formula & space group & system & method & result & experiment \\
\hline
Hg$_{2}$Cd$_{2}$SSe$_{3}$ & Pm & - & r2SCAN0 & calculated widest gap near the Fermi level 1.458 eV; calculated gap between filled and empty levels 1.458 eV & - \\
Ag$_{2}$NaK$_{3}$As$_{2}$ & Pm & Cs$_\text{K}$ (next to 4 Ag, 4 As, 4 K and 3 Na), substitution level 1/12 & r2SCAN & calculated widest gap near the Fermi level 1.267 eV; calculated gap between filled and empty levels 1.267 eV & - \\
Na$_{2}$KPO$_{3}$S & Cm & v$_\text{P}^{0}$, 32 atoms per supercell & HSE06 & calculated widest gap near the Fermi level 3.740 eV; calculated gap between filled and empty levels 0.697 eV; net spin moment of the cell 1 μB; largest spin moment on one atom 0.029 μB & - \\
Ge$_{6}$SSe$_{3}$Te$_{2}$ & P3m1 & - & SCAN0 & calculated widest gap near the Fermi level 1.410 eV; calculated gap between filled and empty levels 1.410 eV & - \\
HgB4O7 & Pmn21 & - & optB86b-vdW & calculated widest gap near the Fermi level 4.159 eV; calculated gap between filled and empty levels 1.958 eV & - \\
BaLiOH & P4/nmm & v$_\text{H}^{0}$, 32 atoms per supercell & r2SCAN & calculated widest gap near the Fermi level 2.021 eV; calculated gap between filled and empty levels 0.734 eV & - \\
LN-type zinc metatitanate & - & - & LDA+U & calculated widest gap near the Fermi level 3.206 eV; calculated gap between filled and empty levels 3.206 eV & ZnTiO3 (R-3): band gap 3.1 eV \\
2H-barium nickelate & - & - & HISS & calculated widest gap near the Fermi level 3.806 eV; calculated gap between filled and empty levels 3.806 eV & - \\
CsGeBrI2 & P1 & neutral Ge vacancy, 30-atom cell & LDA & calculated widest gap near the Fermi level 0.946 eV; calculated gap between filled and empty levels 0.000 eV & - \\
GeBi$_{2}$Te$_{4}$ & R$\bar{3}$m & Si$_\text{Bi}$, substitution level 1/8 & HSE06 & calculated widest gap near the Fermi level 0.647 eV; calculated gap between filled and empty levels 0.000 eV & undoped GeBi2Te4 (R-3m): band gap 0.18 eV \\
ReMo$_{3}$TaS$_{10}$ & - & sheet & HISS & calculated widest gap near the Fermi level 1.296 eV; calculated gap between filled and empty levels 1.296 eV & - \\
SnCd$_{4}$GeO$_{8}$ & C2/m & Ge$_\text{i}^{0}$, 28 atoms per supercell & RS-DDH & calculated widest gap near the Fermi level 1.869 eV; calculated gap between filled and empty levels 1.869 eV & - \\